First-principles data

Within v2-sregTM, Ag3GaBi3S8 in R-3m is found to have an electronic DOS in a window of about ±0.4 eV centered on the Fermi energy of 0.291 states/eV per atom.

Within HSE12s, substitutional Bi on the Sn site (Bi_Sn) (site 3 of 3) in Sr2MgPt2Sn3 in Cm (on 1 of 12 sublattice sites) is found to have an electronic DOS in a window of about ±0.4 eV centered on the Fermi energy of 0.333 states/eV per atom.

A neutral Mn vacancy in a sheet of MnAsSe4 (36-atom cell) was studied in HSE, where its electronic DOS in a window of about ±0.4 eV centered on the Fermi energy equals 0.301 states/eV per atom, its spin polarisation near the Fermi level equals 16.72 %, its net μ_spin per cell equals 11.29 μ_B and its max. atomic spin moment ms equals 3.567 μ_B.

Within r²SCAN, substitutional Ta on the Hf site (Ta_Hf) in HfGe2 in C2/c (on 1 of 10 sublattice sites) is found to have an electronic DOS in a window of about ±0.4 eV centered on the Fermi energy of 0.317 states/eV per atom.

Within HISS, Y2IrNi in P4/mmm is found to have an electronic DOS in a window of about ±0.4 eV centered on the Fermi energy of 0.369 states/eV per atom.

Within GGA-PBEsol, a neutral Zn vacancy in Pt9Zn2In in P4/mmm (24-atom cell) is found to have an electronic DOS in a window of about ±0.4 eV centered on the Fermi energy of 0.789 states/eV per atom.

Zr3Ge in P1 was studied in r²SCAN+D3(BJ)-ATM, where its electronic DOS in a window of about ±0.4 eV centered on the Fermi energy equals 0.914 states/eV per atom.

Substitutional Br on the Se site (Br_Se) in Sc2CuSe4 in I41/amd (on 1 of 16 sublattice sites) was studied in r²SCAN, where its electronic DOS in a window of about ±0.4 eV centered on the Fermi energy equals 0.464 states/eV per atom.